Simulation summary

- gas-phase formation of RuOF2I2 and HF from RuOF3I and HI by protonolysis: transition-state theory with Eckart tunneling on PBE0-D3(BJ)//ωB97X-D3(BJ) (remark: the same calculation in ωB97M-V missed its lab check on rates) log10 k at 100 °C (high-pressure limit, k in cm³ molecule⁻¹ s⁻¹) -17.7, log10 k at 200 °C (high-pressure limit, k in cm³ molecule⁻¹ s⁻¹) -16.9, log10 k at 300 °C (high-pressure limit, k in cm³ molecule⁻¹ s⁻¹) -16.3, log10 k at 400 °C (high-pressure limit, k in cm³ molecule⁻¹ s⁻¹) -15.9
- hydroxyl-covered β-Ga2O3(010) surface bearing 5.8 terminal and 5.8 bridging OH groups nm⁻², reaction O-H* + O-Ga(NMe2)2* → (O)2Ga(NMe2)* + HNMe2 (later ligand exchange; following O-H* + Ga(NMe2)3 → O-Ga(NMe2)2* + HNMe2; the grafted Ga is bonded to one O and one OH of the surface), 1.37 nm² simulation cell: transition-state theory on rev-vdW-DF2//r²SCAN+rVV10 (remark: r2SCAN+rVV10 missed its lab check on barriers; other bonds change too; the products lie above the transition state) log10[k(100 °C)/s⁻¹], starting from an intermediate 6.9, log10[k(200 °C)/s⁻¹], starting from an intermediate 8.1, log10[k(300 °C)/s⁻¹], starting from an intermediate 9.0, log10[k(400 °C)/s⁻¹], starting from an intermediate 9.5
- wurtzite AlN (P63mc), Ga on Al's site next to interstitial N, charge +2, spin 1/2, about C1 symmetry, nucleus: Al with 4 N at 1.83 to 2.00 Å, 2.48 Å from the atom with the most spin: HSE06 (remark: the isotropic part lacks core polarization) ²⁷Al Fermi contact coupling A_iso 26.4 MHz, axial part b of the aluminum-27 hyperfine interaction (A∥ = A_iso + 2b) 5.10 MHz
- amorphous-phase GeSe, reaction Ge-Se + HCl → Ge-Cl + H-Se of one molecule with one Ge-Se bond, at one 2.48 Å bond picked for a low product, with the attacked Ge bonded to 2 Se and 2 Ge, and the leaving Se to 2 Ge at an angle of 86° to the bond, in the product: r²SCAN+rVV10 (remark: a learned potential made the glass; other bonds change too; the molecule splits at another bond first) d(Ge–Se) between the attacked and leaving atoms 4.25 angstrom, separation between the Ge under attack and the incoming molecule's Cl 2.20 angstrom, d(Cl_molecule–H_transferred) 4.58 angstrom, d(Se_leaving–H_transferred) 1.48 angstrom
- clean anatase TiO2(101), surface O atom (bonded to 2 Ti, and to Al of the adsorbate; level with the adsorbate-free surface's top heavy atom) beside intact adsorbed AlMe2(OiPr), adsorbate coverage of 0.86 per nm²: r²SCAN on r²SCAN+rVV10 geometries net Bader charge of the oxygen atom in the ground state -1.31 e, O Bader charge (core-hole state, incl. hole charge) -0.82 e
- rutile SnO2 (P42/mnm), Pt on Sn's site, charge +1, spin 1/2, about D2h symmetry, nucleus: Pt with 6 O at 1.94 to 2.00 Å, part of the defect and with the most spin: PBEsol on HSE06 geometries atomic spin population (Voronoi partitioning) 0.366 electrons
- OH-terminated m-ZrO2(-111) (4.5 bridging OH nm⁻²), surface Zr atom (bonded to 6 O, and to N of the adsorbate; 1.5 Å below the adsorbate-free surface's top heavy atom) beside the adsorbed product of the step O-Zr(C5H5)(NMe2)2* → O-ZrH(C5H5)(NMe2)* + MeN=CH2 (earlier: ZrCp(NMe2)3 binds at O-H and loses NMe2 as HNMe2), adsorbate coverage of 0.75 per nm²: r²SCAN ΔSCF on r²SCAN+rVV10 geometries (remark: its lab check passed, but had no case like this; the product may have lower forms; less sure for a transition metal in a compound) ΔE_B(Zr 3d5/2) relative to the substrate line -0.07 eV, initial-state Zr 3d5/2 chemical shift referenced to the substrate signal -0.06 eV, core-hole screening contribution to the Zr 3d5/2 BE shift relative to the substrate signal -0.01 eV
- clean (111) surface of Al, reaction TiCl3* → TiCl2* + Cl* (further dissociation; following TiCl4 → TiCl3* + Cl*; the grafted Ti is bonded to three Al of the surface), 1.10 nm² simulation cell: RPBE//r²SCAN+rVV10 (remark: not checked against measurements) net energy change on reaction, ΔE 0.40 eV
- gaseous Ga(CH2tBu)Cl2, name: dichloro(neopentyl)gallium: binary-encounter-Bethe (BEB) theory on Hartree-Fock orbitals with an ωB97M-V threshold (remark: this method missed its lab check) maximum total electron-impact ionization cross section 21.3 Å²
- Ge–O bond cleavage of the Ge(GeH3)2(OH)–OGeH3 cluster (native GeOx model) by HCl in water, 1 M pre-complexed etchant, +3 explicit H2O, associative route: PBE0-D3(BJ)/SMD//B3LYP-D4 (remark: this method missed its lab check) ΔG‡ at 25 °C (maximum rise in G from the reactants or any prior minimum) 19.9 kJ mol⁻¹, log₁₀(k_TST/s⁻¹) per bond (25 °C, [preassociated etchant] = 1 M) 9.3
- Zn-doped GaAlAs2 (P-4m2, 6.25% of Ga sites substituted, 6.8×10²⁰ cm⁻³), ordered alloy, periodically repeated neutral dopants, lattice constants fixed at the undoped r2SCAN values, no SOC: r2SCAN (remark: not checked against measurements) Fermi level depth below the valence band maximum (undoped host, rigid-band approximation, same hole concentration) 0.186 eV, density of states at the Fermi energy for a rigid-band model of the pristine host with equal hole density 5.9e+21 per eV per cm³
- zircon-type ZrSiO4, interstitial Zn atom (Zn_i): HSE06 (remark: a lower state may be missing; this method missed its lab check on levels) zero-phonon line for hole capture in charge state +1 5.08 eV, Franck–Condon relaxation energy on hole trapping by the +1 charge state 1.04 eV, mean phonon energy E_ph for capture of a hole by the +1 charge state 83 meV, classical barrier ΔE_b for non-radiative hole capture in the +1 charge state 3.94 eV, peak photon energy emitted if hole capture by the +1 charge state is radiative 4.04 eV, emission linewidth at 300 K for hole capture by the +1 charge state 0.72 eV